Computed values

transition-state theory on rev-vdW-DF2//r²SCAN+rVV10 run on O-covered TiN(111) (1 ML O in the sites the next N layer would occupy), 1/3 of the O carrying H, reaction O-[C6H11]* + Hf(NMe2)4 → O-Hf(NMe2)3* + [C6H11]NMe2 (Hf(NMe2)4 = tetrakis(dimethylamido)hafnium) at a full inhibitor layer of 3-hexyne (bound by hexyne + H* → C6H11*; 3.1 per nm²), 1.62 nm² supercell, gas pressure 10 Pa (remark: not checked against measurements; from a constrained structure, not a true saddle; other bonds change too; the final products' energy is unknown; with estimated vibrations) finished: log10 of the net rate per site in s⁻¹, ignoring competing reactions (150 °C) = -74.9, log10 of the net rate per site in s⁻¹, ignoring competing reactions (250 °C) = -61.6, log10 of the net rate per site in s⁻¹, ignoring competing reactions (350 °C) = -52.5
rev-vdW-DF2//r²SCAN+rVV10 run on pristine amorphous HfO2, reaction [C2H6N]* + Ru(tmm)(CO)3 → [C2H6N]Ru(tmm)(CO)2* + CO (Ru(tmm)(CO)3 = tricarbonyl(trimethylenemethane)ruthenium) at a full inhibitor layer of (dimethylamino)trimethylsilane (bound by SiMe3(NMe2) → SiC3H9* + C2H6N*; 0.8 per nm²), surface cell area 1.19 nm² (remark: not checked against measurements; one patch of a glass that a learned potential made) finished: reaction energy (from the separated reactants to the adsorbed products) = 0.64 eV, reaction energy (from the separated reactants to the separated products) = 1.02 eV
ωB97M-V//r²SCAN+rVV10 run on methylated amorphous SiO2 with 2.8 Si-CH3/nm² and 1.4 OH/nm² (model of SiOCH), reaction O-H* + CCTBA → O-Co2(CO)6(C6H10·H)* (CCTBA = dicobalt hexacarbonyl tert-butylacetylene), surface cell area 1.45 nm² (remark: not checked against measurements; its electronic state is in doubt; one patch of a glass that a learned potential made; the slab may have a lower form) finished: reaction energy (from the separated reactants to the adsorbed products) = 0.02 eV
transition-state theory on optB88-vdW//r²SCAN+rVV10 run on bare Cu(111), bis(ethylcyclopentadienyl)ruthenium adsorbed on a full inhibitor layer of octylphosphonic acid (bound by OctPO3H2 → PC8H18O3* + ½ H2; 5.4 per nm²), less one molecule per cell,, 1.48 nm² cell (remark: not checked against measurements; the reference layer relaxed to a lower form; with estimated vibrations) finished: log10 of the rate constant of molecular desorption in s⁻¹ (150 °C) = 11.8
transition-state theory on optB88-vdW//r²SCAN+rVV10 run on clean (110) surface of tungsten, reaction Hf(NMe2)4 → Hf(NMe2)3* + NMe2* (Hf(NMe2)4 = tetrakis(dimethylamido)hafnium) at a full inhibitor layer of imidazole (bound by imidazole → C3H3N2* + ½ H2; 6.1 per nm²), 1.48 nm² supercell, gas pressure 10 Pa (remark: not checked against measurements; from a constrained structure, not a true saddle; with estimated vibrations) finished: log10 of the rate constant of the reaction from the adsorbed state in s⁻¹ (250 °C) = -47.2
optB88-vdW//r²SCAN+rVV10 run on clean (0001) surface of ruthenium, reaction CH3S* + H2 → MeSH + H* at a full inhibitor layer of methanethiol (bound by MeSH → CH3S* + ½ H2; 6.3 per nm²), surface cell area 1.57 nm² (remark: r2SCAN+rVV10 missed its lab check on layers' densities and losses) finished: activation barrier (from the adsorbed state) = 0.87 eV, transition-state energy (relative to the separated reactants) = 0.87 eV, largest barrier from a minimum on the path itself = 0.89 eV, reaction energy (from the separated reactants to the adsorbed products) = 0.65 eV, reaction energy (from the separated reactants to the separated products) = 1.59 eV, desorption energy of the gaseous product = 0.95 eV